| Formula | Space group | Functional | Effective mass of holes within the layers [m0] | mdh* [m0] | Valence band effective density of states Nv at 300 K [cm⁻³] | Valence-band separation Ev1 − Ev2 within the VBM spin channel [eV] | Absolute VBM↑–VBM↓ separation [eV] |
|---|---|---|---|---|---|---|---|
| FeCrO2Br2 | Pmm2 | r2SCAN+U+rVV10 | 0.85 | 2.8 | 1.2e+20 | 0.10 | 0.26 |
| K(O₂)₄ | P1 | r2SCAN+rVV10 | 2.3 | 2.8 | 1.2e+20 | 2.63 | 1.10 |